cubic Zr2AgS4 [Fd-3m], N-for-S substitution (N(S)), 1 out of 32; r²SCAN+D3(BJ)-ATM; electronic DOS in a window of about ±0.4 eV centered on the Fermi energy 0.366 states/eV per atom
Sc2InAl3N6 [Pmm2], O substituting for N (next to 4 Al and 2 In), 1 in 24; r²SCAN (remark: doubtful); substitution energy E_sub -2.24 eV
orthorhombic TaPd2 [Immm], Cd-for-Ta substitution (Cd(Ta)), 1 out of 9; r²SCAN+SOC; electronic DOS in a window of about ±0.4 eV centered on the Fermi energy 0.549 states/eV per atom
orthorhombic Ba3HfTi2O9 [Amm2]; MACE-MPA-0+D3(BJ) (machine-learned potential); enthalpy of formation -3.42 eV/atom